Crystal, Space group, Case, Functional, Remark, Result
"slab of GaN(0001) passivated with NH2 on ¾ of its uppermost Ga atoms and NH3 on the remaining ¼, after one-for-one replacement of NH2 by Cl to a coverage of 2.9 Cl/nm²", -, "reaction NH2(surface) + 1/2 Cl2(g) → Cl(surface) + 1/2 N2(g) + H2(g), A = 1.05 nm² per surface cell", RPBE//r2SCAN+rVV10, not checked against measurements; the polar slab has an unscreened field, ΔEr averaged over coverage from 0 to this value -1.18 eV
shorted MIM capacitor with a wurtzite Al0.67Sc0.33N(0001) dielectric and W(110) electrodes, -, "8 cation planes thick, ordered alloy with zigzag chains of the rarer cation, bcc W strained to fit the film, abrupt single-domain model, with 1/3 N added for each outermost cation at its top interface", LDA on r2SCAN+rVV10 geometries, "not checked against measurements; such voltages were far off in lab checks, mostly with the wrong sign", "top-minus-bottom electron barrier asymmetry at D = 0, expressed as a voltage 0.17 V"
BCl3 on clean GaSb(110), -, molecularly adsorbed at 0.63 per nm², HSE06-D3//r2SCAN+rVV10, the same calculation in r2SCAN+rVV10 missed its lab check, E_ads (negative for stable adsorption) -0.99 eV
bare rutile SnO2(110), -, "ordered monolayer of the sulfonic acid C6H6O3S (R-SO3H → RSO3* + H*, R = phenyl, H* on a surface anion), 3.11 molecules per nm², 2 per cell", BEEF-vdW on rev-vdW-DF2 geometries, not checked against measurements; sensitive to the slab's thickness, "ΔE_rxn per molecule (vs uncoated surface + gas, negative if favourable) -2.46 eV"
α-cristobalite SiO2(101) with a single-silanol density of 4.9 nm⁻², -, "band of the Si-O stretch of O bonded to Ga and Si (mixed with the Ga-O stretch of O bonded to Ga and Si; one mode per cell) at the reacting site before the step Ga-O-H* + HfCl4 → Ga-O-HfCl3* + HCl (earlier: GaMe3 binds at O-H and loses Me as CH4, then H2O replaces the grafted group's Me with OH, releasing CH4 (twice)), A_cell = 1.6 nm²", r2SCAN+rVV10, such values missed their lab check in r2SCAN+rVV10, band position (harmonic approximation) 1065 1/cm; harmonic wavenumber after deuteration (H → D) 1069 1/cm
corundum (alumina), -, "F(O)-Ca(Al) complex, -1 charge state, S = 1/2, symmetry close to C1", DD-PBE0 on HSE06 geometries, this charge is never the stable one, combined contribution of all aluminum atoms to the net spin magnetisation 0.45 electrons; combined contribution of all calcium atoms to the net spin magnetisation 0.12 electrons; combined contribution of all fluorine atoms to the net spin magnetisation 0.14 electrons; combined contribution of all oxygen atoms to the net spin magnetisation 0.30 electrons
cubic aluminum, No. 225, "interstitial I diffusion, in its equilibrium configuration I kicks out a host Al atom and occupies its site", r2SCAN+rVV10 + harmonic transition-state theory on rescaled r2SCAN geometries and vibrations, "not checked against measurements; the small cell strains the interstitial, raising its energy; the small cell strains the saddle, raising its energy; one saddle of the network is mostly a move of host atoms, with an assumed prefactor; a lower path may have been missed; most of the impurity would be trapped at vacancies, so a measured diffusivity would be lower; reaching this path from the most stable site may cost more", log₁₀ D (D in m²/s) at 100 °C -20.8; log₁₀ D (D in m²/s) at 400 °C -15.1; log₁₀ D (D in m²/s) at 800 °C -12.5; diffusion activation energy Q (from the slope of the Arrhenius plot at 400 °C) 0.93 eV; log₁₀ of the diffusivity prefactor in m²/s at 400 °C -8.1
bare monoclinic HfO2(001), -, "N atom (bonded to 2 C and Hf, and to Hf of the surface; one of 2 alike) of intact adsorbed Hf(NMe2)4, coverage 0.95 per nm²", PBEsol ΔSCF on r2SCAN+rVV10 geometries, "its lab check passed, but had no case like this; the surface is metastable, as it has a lower form; partly dissociated, with a bond stretched by over 18%; includes a rearrangement of the slab", binding energy Eb of the nitrogen 1s level with respect to the vacuum level of the surface without adsorbates (calibrated to one measured line) 403.38 eV
"AlN (wurtzite), Mg content 8.33% and Si content 8.33% of cation sites", -, "ε = 0% (biaxial), (0001) film, Al40Mg4Si4N48 SQS supercell, collective wurtzite-to-wurtzite inversion via the layered-hexagonal geometry", PBEsol, not checked against measurements, "ferroelectric switching energy barrier 382.4 meV per formula unit; ΔE between final and initial polarization states, E_final − E_initial, with dopants kept on their original sites 2.0 meV per formula unit; spontaneous polarization Ps (half the switched charge along c) 134.0 μC cm⁻²"
the gas-phase protolysis TaH3Cp2 + PH3 → TaH3(PH2)Cp + CpH, -, -, ωB97M-V//ωB97X-D3(BJ), -, ratio of the Eckart tunneling-corrected to the uncorrected rate constant for the highest TS at 100 °C 1.6; ratio of the Eckart tunneling-corrected to the uncorrected rate constant for the highest TS at 200 °C 1.4; ratio of the Eckart tunneling-corrected to the uncorrected rate constant for the highest TS at 300 °C 1.2; ratio of the Eckart tunneling-corrected to the uncorrected rate constant for the highest TS at 400 °C 1.2
SiH2Cl2* → SiHCl2* + H* on Co/Si-terminated CoSi(100) with 1.3 iPr-amd per nm², -, "1.56 nm² cell, iPr-amd: N,N'-diisopropylacetamidinate", harmonic transition-state theory on rev-vdW-DF2, this method missed its lab check on clean surfaces' barriers; it may split as it lands, log₁₀ of the forward rate constant kf (s⁻¹) at 200 °C 11.0; log₁₀ of the forward rate constant kf (s⁻¹) at 300 °C 11.4; log₁₀ of the forward rate constant kf (s⁻¹) at 400 °C 11.7
Si3N4 on Si(001), -, N atom (bonded to 3 Si at 1.76 to 1.86 Å; 5.2 Å from the defect's centre; 0.1 Å into the amorphous Si3N4 from the interface) at interstitial H (charge +1; 0.4 Å into the Si from the interface) in a stack, PBEsol ΔSCF on HSE06 geometries, atoms' shifts narrowly missed their lab check; one small model of the interface, "change in the same atom's N 1s binding energy on introducing the defect 0.21 eV; N 1s binding-energy shift excluding final-state screening, vs. the same atom with no defect 0.21 eV; final-state component of the N 1s CLS vs. the same atom in the defect-free cell 0.00 eV"
P vacancy with added F near the interface of pseudomorphic In0.5Ga0.5As on InP(001), -, "within InP, 2.3 Å from interface no. 1", HSE06, one site in one model; one charge is only metastable; includes a wider rearrangement of the stack; its depth differs with its charge; this method missed its lab check, energy of the 0/-1 transition level relative to the valence-band edge of In0.5Ga0.5As 1.27 eV; energy of the 0/-2 transition level relative to the valence-band edge of In0.5Ga0.5As 1.18 eV; energy of the -1/-2 transition level relative to the valence-band edge of In0.5Ga0.5As 1.10 eV
TiN, Fm-3m, "B step (close-packed, with a triangular microfacet) on the Ti-ended (111) surface, unreconstructed, one layer high", PBEsol, not checked against measurements; the unreconstructed terrace may be unstable against steps; not resolved from the numerical error, step-step repulsion strength A (energy per length A/w² at step spacing w) 1102 meV Å
HfC, Fm-3m, "Ru on C's site, rich limits set by the pure elements or spontaneous vacancies, ignoring other compounds", r2SCAN, not checked against measurements, "Ru impurity formation energy in the Hf-rich limit, referenced to bulk Ru 5.53 eV; Ru impurity formation energy in the C-rich limit, referenced to bulk Ru 6.98 eV"
tetragonal titanium trialuminide, No. 139, "unsupported (112) film with a thickness of 1.83 nm, made, D0₂₂ structure, 8 atomic layers", r2SCAN, "not checked against measurements; magnetic here, unlike the bulk, perhaps spuriously", energy per atom relative to the bulk crystal at 0 K 0.173 eV/atom; excess energy per unit nominal surface area at 0 K 1.62 J m⁻²
Co at the coincidence interface of Mo(110) with two sheets of graphene, -, "minimum-energy site, area per solute 1.12 nm², surface cells matched 16:22, θ = 6.2°, ε_graphene = -0.1% and -2.6%", r2SCAN+rVV10, "an idealized interface, with no sites tried inside the graphene", "r_min(Co–Mo) measured from the solute 2.53 Å; r_min(Co–C) measured from the solute 3.30 Å; Bader charge on the Co solute atom -0.26 e; atomic magnetic moment of the Co solute, Hirshfeld partitioning 1.82 μB; Co solute Voronoi volume 16.4 Å³"
perovskite-structured KTaO3, -, "(111)-oriented film, +2% biaxial strain, Cm, apc ≤ bpc ≤ cpc", r2SCAN+rVV10, "not checked against measurements; functionals disagree on how polar it is; the cell is polar, so this may be a frozen ferroelectric's response; the soft mode is very sensitive to the pseudopotentials", P_ionic from formal oxidation states 10.9 μC cm⁻²
tetragonal (P42/nmc) Hf0.5Zr0.5O2 doped with 12.5 at.% Ce (cation basis), -, "on a (111) polar-phase template at -2% epitaxial strain, in its own energetically favored orientation, one Hf14Zr14Ce4O64 quasirandom configuration", HSE06 on r2SCAN+rVV10 geometries, "not checked against measurements; the tetragonal cell is distorted, and is tetragonal only on average", "HOMO energy relative to the polar Pca2_1 film, anion-aligned -0.15 eV; conduction-band-minimum shift from the polar Pca21 film's value, anion-aligned -0.09 eV"
"amorphous mixed oxide of indium, gallium and zinc in the atomic proportions 3:1:1", -, "Ga atom (with a share of the trapped electrons; neighbours O at 1.86, 1.90 and 1.92 Å; nearest metal In at 2.66 Å; 1.82 Å from the defect) at an O vacancy (charge 0; the missing O was bonded to 2 In and 1 Ga; nearest metals In at 1.4 Å, Ga at 1.8 Å, In at 2.9 Å, In at 3.3 Å and Zn at 3.5 Å)", r2SCAN, a learned potential made the glass; includes a lasting rearrangement of the glass, excess s-electron population in the atomic sphere over that of the same atom in the absence of the defect 0.06
diamond cubic silicon, No. 227, "Si(i)-Bi(Si) complex, spin state with total moment 0 μB for defect charge +1 and 1 μB for defect charge 0, metastable form of the defect at charge +1", HSE06, it has rearranged away from the named sites, trap level Et − Ev (+1/0) 0.31 eV; trap depth Ec − Et (+1/0) 0.83 eV
Ir in place of one Ni atom 4.0 Å below the ferromagnetic Ni(111) surface, -, -, RPBE on rescaled rev-vdW-DF2 geometries, the same calculation in rev-vdW-DF2 missed its lab check on pure metals, E_f(Ir_Ni) vs. solid Ir and FM bulk Ni 0.05 eV
an O vacancy near the interface of amorphous La2O3 on amorphous SiO2, -, "2.4 Å into the amorphous La2O3 from interface 1, at a site bonded to 3 La", r2SCAN, one site in one model; a lower structure may be missing; the same calculation in HSE06 missed its lab check, "effective correlation energy U (negative for negative-U behavior), charge state +1 0.72 eV"
Si42C10O64 model of amorphous silicon oxycarbide containing 9 at.% carbon and no hydrogen, -, "reaction Si-O + CH3OH → Si-OCH3 + H-O of one molecule with one Si-O bond, 3-bond average, typical sites", r2SCAN on r2SCAN+rVV10 geometries, the same calculation in r2SCAN+rVV10 missed its lab check on reaction energies; the glass is a bond-switching model, "energy change on reaction, starting from the free gas and the gas-free glass (negative when favoured) 1.00 eV"
the reaction Ni(CH2CHCH2)2* → Ni(CH2CHCH2)(CH2CHCH)* + H* on Al/Ni-terminated NiAl(110) precovered with 2.1 CH2CHCH2 per nm², -, 0.94 nm² cell, rev-vdW-DF2, this method missed its lab check on clean surfaces' barriers, activation energy from the adsorbed reactant 0.74 eV
interfacial diffusion of C along the Ti-terminated Cu(111)–TiN(111) coincidence boundary, -, "lattices matched 4:3 by surface cells, in-plane rotation 30°, TiN lattice strained to fit by -2.4% and -2.4%", PBEsol, the same calculation in r2SCAN missed its lab check; an idealized interface, "ΔE_sub of C relative to the most stable C state there 1.14 eV; relative energy of interstitial C, referenced to the most stable C state there 0.00 eV"
monoclinic ZrO2, P21/c, "Cl on O's site next to interstitial F, in its lowest form at each charge", r2SCAN, not checked against measurements, "Ω_rel at q = 0 8.5 Å³; rate of change of formation energy with (001) in-plane biaxial tensile strain at charge 0 -121 meV/%; strain coefficient of the formation energy for uniaxial stress along [100], tension positive, charge state q = 0 -6 meV/%"
diffusion of the O vacancy along the Σ3 (112)[1-10] symmetric tilt grain boundary in rock-salt MgO, -, defect charge 0, DD-PBE0, the same calculation in r2SCAN missed its lab check; not relaxed in its magnetic state, energy of the defect at the boundary minus that of the same defect in bulk MgO -0.77 eV
Si30C10O55H30 supercell representing OSG (SiCOH) with 1 terminal methyl per 3 Si, -, "reaction Si-CH3 + CH3OH → Si-OCH3 + CH4 of one molecule with one Si-CH3 bond, at one 1.83 Å bond picked for a low product, with the attacked Si bonded to 3 O and 1 C, and the leaving C to 3 H and 1 Si at angles of 110°, 111° and 112° to the bond, with the molecule beside it, before it reacts", r2SCAN+rVV10, the glass is a bond-switching model, partial charge of the attacked silicon from Bader analysis 3.15 e; partial charge (Bader) on the leaving C -0.74 e; Bader effective charge of the O atom originating from the molecule -1.18 e; net atomic charge of the transferred H from Bader analysis 0.62 e
amorphous InGaZnO4 with an areal OH density of 6.9 groups/nm², -, "reaction O-HfCl3* + H2O → O-HfCl2(OH)* + HCl (co-reactant's ligand exchange; following O-H* + HfCl4 → O-HfCl3* + HCl; the grafted Hf is bonded to one O and one OH of the surface), lateral cell area of 1.16 nm²", ωB97M-V//r2SCAN+rVV10, not checked against measurements; one patch of a glass that a learned potential made; other bonds change too; the reference surface relaxed to a lower form, "adsorption energy before reaction (negative if bound) -1.36 eV; energy of the separated products relative to the separated reactants 0.18 eV; product-complex energy relative to the separated reactants (products adsorbed, not yet desorbed) -0.30 eV; energy required to desorb the gaseous product 0.48 eV"
the reaction Mo(acac)3* → Mo(CH3C(O)CC(CH3)O)(acac)2* + H* on Mo(110) precovered with 14.3 Al per nm², -, "1.75 nm² cell, acac: acetylacetonate", RPBE//rev-vdW-DF2, the clean surface was searched harder than the layer; it binds differently on the clean surface, "coverage-induced shift of the transition-state energy from its clean-surface value, both relative to the gas phase 3.08 eV"
4H-silicon carbide, -, "F(i)-Cl(C) complex, 4H polytype, charge +1, spin 1/2, on the hexagonal site of C, about C1 symmetry, nucleus: C with 4 Si at 1.86 to 1.90 Å, 4.38 Å from the atom with the most spin", PBEsol on HSE06 geometries, -, ¹³C isotropic hyperfine parameter a_iso 31.7 MHz; b(¹³C) (where A∥ = a + 2b) 0.82 MHz; N↑ − N↓ in the atom's Voronoi cell 0.013 electrons